Calculated properties

Calculations on MnAl (#123) with LDA yield a density of states within about 0.4 eV of the Fermi energy of 0.682 states/eV per atom, a spin polarisation of the electronic states near the Fermi level of -33.90 % and a highest spin magnetic moment among all atomic sites of 2.018 μB. When MnAl (τ, P4/mmm) is measured, the ordered moment is 1.94 μB (for Mn).
Calculations on a neutral H interstitial in Sc4Pd2AgIn (R-3m) (32-atom cell, from the pure elements) with vdW-DF2 (remark: doubtful: it includes the strain energy of another functional's geometry) yield a formation enthalpy of 0.32 eV.
With HSE06, we obtain for a Fe-for-Co substitution in Mg4Co (#15) (1 in 6) a density of states within about 0.4 eV of the Fermi energy of 0.330 states/eV per atom, a spin polarisation of the electronic states near the Fermi level of -11.66 %, a total spin moment per cell of 9.928 μB and a highest spin magnetic moment among all atomic sites of 2.781 μB.
With HSE06, we obtain for the (110) surface of AuInSn (F-43m) (4.7 Å film) a vacuum work function of 4.28 eV.
With PBEsol, we obtain for lukechangite Na3Ce2C4O12F a heat of formation of -2.18 eV per atom.
Calculations on a neutral Sr-site vacancy in Sr3Ni4Ge4 (#217) (33-atom cell, from the pure elements) with optB86b-vdW (remark: doubtful: it includes the strain energy of another functional's geometry) yield a formation enthalpy of 2.13 eV.
With HSE12s, we obtain for KNO2(001) surface (#14) (16.8 Å film) a calculated minimum direct band gap of 5.001 eV.
Calculations on HfNiSi2(100) surface (#129) (3.7 Å film) with r2SCAN yield a specific surface energy of 1.90 J m⁻².